First-principles data

DFT (PBEsol) run on MgScCu2 (space group P4/mmm), Au substituting for Cu, 1 in 16 finished: density of states within about 0.4 eV of the Fermi level = 0.533 states/eV per atom
DFT (r2SCAN) run on MgAg2SiSe4 (space group I-42m), B substituting for Si, 1 in 4 finished: lattice constant a = 5.703 Å, lattice constant c = 12.04 Å, mean distance from the doped site to its 4 nearest neighbours = 2.084 Å, change in volume per atom = -2.612 %